Computed values

compound; space group; theory; remark; result
Sc2In2Se5S; Cm; rVV10; -; "isotropic shear modulus μ (Hill approximation) 16.45 GPa; polycrystalline Young's modulus (Hill) 42.94 GPa; Poisson's ratio from the Hill-averaged bulk and shear moduli 0.305; hole conductivity effective mass (directional harmonic mean) 0.373 m0"
VRuBi; F-43m; PBEsol; -; "isotropic shear modulus μ (Hill approximation) 25.07 GPa; polycrystalline Young's modulus (Hill) 71.46 GPa; elastic stiffness c11 223.6 GPa; elastic stiffness c12 126.6 GPa; elastic stiffness c44 15.58 GPa"
AgGa₂BiTe₂; I-4m2; PBEsol; -; "isotropic shear modulus μ (Hill approximation) 17.09 GPa; polycrystalline Young's modulus (Hill) 45.57 GPa; elastic stiffness c11 67.63 GPa; elastic stiffness c12 29.65 GPa; elastic stiffness c13 38.15 GPa; elastic stiffness c33 62.31 GPa"
BeCu₂GeTe₂Se₂; C2; PBEsol; -; "isotropic shear modulus μ (Hill approximation) 30.90 GPa; polycrystalline Young's modulus (Hill) 80.02 GPa; ω_max(Γ) of the simulation cell 466.5 cm⁻¹; mixing energy relative to BeCu₂GeTe₄ and BeCu₂GeSe₄ in the I-4 structure 23.11 meV per atom; Poisson's ratio from the Hill-averaged bulk and shear moduli 0.295; longitudinal acoustic velocity (polycrystalline average) 4.292 km/s"
Ba3SiO; Imma; PBEsol; -; "isotropic shear modulus μ (Hill approximation) 16.99 GPa; polycrystalline Young's modulus (Hill) 44.96 GPa; Poisson's ratio from the Hill-averaged bulk and shear moduli 0.323; longitudinal acoustic velocity (polycrystalline average) 3.558 km/s; vt (polycrystal) 1.820 km/s; Debye temperature from elastic wave velocities 196.4 K"
FeRu₃Pt₄; I4/mmm; MACE-MPA-0 (machine-learned potential); not the ground state; "isotropic shear modulus μ (Hill approximation) 138.1 GPa; polycrystalline Young's modulus (Hill) 355.9 GPa; ω_max(Γ) of the simulation cell 203.6 cm⁻¹; mixing energy relative to FePt and RuPt in the P4/mmm structure 9.578 meV per atom; Poisson's ratio from the Hill-averaged bulk and shear moduli 0.289; longitudinal acoustic velocity (polycrystalline average) 5.349 km/s"
ordered ZnSe₀.₂Te₀.₈; I-4m2; Stillinger-Weber (force field); -; "isotropic shear modulus μ (Hill approximation) 23.70 GPa; polycrystalline Young's modulus (Hill) 62.75 GPa; elastic stiffness c11 92.94 GPa; elastic stiffness c12 39.13 GPa; elastic stiffness c13 46.70 GPa; elastic stiffness c33 83.15 GPa"
Mg₄Cu₂In; R-3m; PET-MAD-S 1.6 (machine-learned potential); -; "isotropic shear modulus μ (Hill approximation) 10.96 GPa; polycrystalline Young's modulus (Hill) 30.67 GPa; elastic stiffness c11 79.94 GPa; elastic stiffness c12 70.55 GPa; elastic stiffness c13 21.04 GPa; elastic stiffness c33 82.73 GPa"